Simulation summary

CuMnP (P4/nmm, #129), -2.4% uniaxial strain along [100] by DFT (PBE) → average volume per atom 12 Å³ per atom
TaNbC2 (R-3m) by DFT (PBEsol) → average volume per atom 11 Å³ per atom
fcc iridium (Fm3̄m, #225) by r2SCAN meta-GGA → near-Fermi-level density of states (DOS, window half-width ≈ 0.2 eV) 0.893 states/eV per atom, mean carrier speed at the Fermi energy 8.038 10⁵ m/s
hexagonal ReB2 (P63/mmc), -2% uniaxial strain along [1-100] by DFT (PBEsol) → near-Fermi-level density of states (DOS, window half-width ≈ 0.2 eV) 0.215 states/eV per atom, energy difference ΔE with respect to the unstrained lattice 7.480 meV/atom, uniaxial stress σ (positive in tension) -13.12 GPa